According to r2SCAN, a silicon interstitial defect in ZnInGaO4 (space group R3m) (ordered model, charge +4) (remark: rough, as an atom is too loosely held to be harmonic; its structure depends on the supercell's size) has a bond-stretching force constant k between Si and its nearest O neighbor of 20.1 eV/Å², a bond-stretching force constant between silicon and each of its 2nd to 3rd closest oxygen atoms of 18.6 eV/Å² and a bond-stretching force constant k between Si and its 4th closest O atom of 16.9 eV/Å².

At the r2SCAN with semicore states level, an O atom (bonded to 4 In at 2.08 to 2.21 Å) in amorphous phase of In-Ga-Zn-O with 4:1:1 cation stoichiometry (defect-free, quenched sample 7) (remark: such values missed their lab check; a learned potential made the glass) shows a ¹⁷O quadrupole coupling constant (C_Q) of -1.95 MHz.

At the r2SCAN+rVV10//rev-vdW-DF2 level, the decomposition of surface-bound RhCl(PF3)2 to surface-bound Rh(PF3)2 and chlorine adatom on Rh(100) (remark: this method puts whole depositions too far uphill; a bond is so stretched that an adsorbate may be little more than its pieces; a ligand is bound by another atom than usual) shows a reaction energy with each species adsorbed separately of -0.57 eV.

At the PBEsol level, substitutional Rh (Nb site) at the 1/2⟨111⟩ dislocation of edge character in Nb (space group Im-3m) (Burgers vector 1/2⟨111⟩, line along ⟨112⟩, glide plane (110), one defect per 8.0 Å of line) shows a distance between Rh and its closest neighboring atom in the bulk of 2.80 Å and a net charge on the rhodium atom from Löwdin population analysis, in the bulk of 0.20 e.